{"formula": "Cs3SmP2S8", "sg": "P2_1/c, no. 14", "xc": "r²SCAN+rVV10", "n(Cs 5p) per atom summed over filled states": 6.0, "DOS-weighted average of E − E_VBM over occupied Cs 5p states [eV]": -7.61, "n(Sm 5d) per atom summed over filled states": 1.8, "n(P 3p) per atom summed over filled states": 2.8, "n(S 3p) per atom summed over filled states": 4.7, "DOS-weighted average of E − E_VBM over occupied S 3p states [eV]": -2.16}
{"formula": "TaW5Mo6", "sg": "Immm, no. 71", "xc": "r²SCAN", "n(Ta 5d) per atom summed over filled states": 3.9, "normalized first moment of the occupied Ta 5d projected density of states about E_F [eV]": -2.72, "n(W 5d) per atom summed over filled states": 4.8, "normalized first moment of the occupied W 5d projected density of states about E_F [eV]": -3.01, "n(Mo 4d) per atom summed over filled states": 5.3, "normalized first moment of the occupied Mo 4d projected density of states about E_F [eV]": -2.91}
{"formula": "Ca2Si5N8", "sg": "Cc", "xc": "r²SCAN", "n(Si 3p) per atom summed over filled states": 1.1, "DOS-weighted average of E − E_VBM over occupied Si 3p states [eV]": -4.93, "n(N 2p) per atom summed over filled states": 4.6, "DOS-weighted average of E − E_VBM over occupied N 2p states [eV]": -3.24}
{"formula": "Ru2IrGa3", "sg": "P4/mmm, no. 123", "xc": "r²SCAN", "n(Ga 4p) per atom summed over filled states": 2.0, "normalized first moment of the occupied Ga 4p projected density of states about E_F [eV]": -4.35}
{"formula": "NH4Mg(HSO4)(SO4)·2H2O", "sg": "P-1, no. 2", "xc": "r²SCAN+rVV10", "n(O 2p) per atom summed over filled states": 5.0, "DOS-weighted average of E − E_VBM over occupied O 2p states [eV]": -2.99}
{"formula": "La2MgPd", "sg": "P4/mmm, no. 123", "xc": "r²SCAN", "n(La 5d) per atom summed over filled states": 2.4, "normalized first moment of the occupied La 5d projected density of states about E_F [eV]": -1.61, "n(La 4f) per atom summed over filled states": 0.2, "normalized first moment of the occupied La 4f projected density of states about E_F [eV]": -1.41, "n(Pd 4d) per atom summed over filled states": 9.2, "normalized first moment of the occupied Pd 4d projected density of states about E_F [eV]": -3.18}
{"formula": "NbIrAuZn", "sg": "P4mm, no. 99", "xc": "r²SCAN", "n(Nb 4d) per atom summed over filled states": 4.2, "normalized first moment of the occupied Nb 4d projected density of states about E_F [eV]": -2.58, "n(Ir 5d) per atom summed over filled states": 8.1, "normalized first moment of the occupied Ir 5d projected density of states about E_F [eV]": -3.09, "n(Au 5d) per atom summed over filled states": 9.7, "normalized first moment of the occupied Au 5d projected density of states about E_F [eV]": -5.19}
{"formula": "Ba3AlAs3", "sg": "Pnma, no. 62", "xc": "r²SCAN+rVV10", "n(Ba 5p) per atom summed over filled states": 6.0, "DOS-weighted average of E − E_VBM over occupied Ba 5p states [eV]": -13.07, "n(Al 3p) per atom summed over filled states": 2.0, "n(As 4s) per atom summed over filled states": 1.7, "DOS-weighted average of E − E_VBM over occupied As 4s states [eV]": -9.47, "n(As 4p) per atom summed over filled states": 4.6}
{"formula": "Nb12MoIn3", "sg": "Pmmm, no. 47", "xc": "r²SCAN", "n(In 5p) per atom summed over filled states": 2.3, "normalized first moment of the occupied In 5p projected density of states about E_F [eV]": -2.55}
{"formula": "C16H18Br2N2NiO2S4", "sg": "P-1, no. 2", "xc": "r²SCAN+rVV10", "n(N 2p) per atom summed over filled states": 3.1, "DOS-weighted average of E − E_VBM over occupied N 2p states [eV]": -5.62, "n(H 1s) per atom summed over filled states": 0.6, "DOS-weighted average of E − E_VBM over occupied H 1s states [eV]": -6.38, "n(Ni 3d) per atom summed over filled states": 8.4, "DOS-weighted average of E − E_VBM over occupied Ni 3d states [eV]": -2.22}
{"formula": "Au2Zn8In", "sg": "C2/m", "xc": "r²SCAN", "n(Au 5d) per atom summed over filled states": 9.8, "normalized first moment of the occupied Au 5d projected density of states about E_F [eV]": -5.41, "n(Zn 3d) per atom summed over filled states": 10, "normalized first moment of the occupied Zn 3d projected density of states about E_F [eV]": -7.83, "n(In 5s) per atom summed over filled states": 1.6, "normalized first moment of the occupied In 5s projected density of states about E_F [eV]": -5.71}
{"formula": "Cs2IF", "sg": "P4/nmm, no. 129", "xc": "r²SCAN+rVV10", "n(Cs 5p) per atom summed over filled states": 6.0, "DOS-weighted average of E − E_VBM over occupied Cs 5p states [eV]": -6.35, "n(I 5p) per atom summed over filled states": 5.7, "DOS-weighted average of E − E_VBM over occupied I 5p states [eV]": -0.22, "n(F 2p) per atom summed over filled states": 5.9, "DOS-weighted average of E − E_VBM over occupied F 2p states [eV]": -1.15}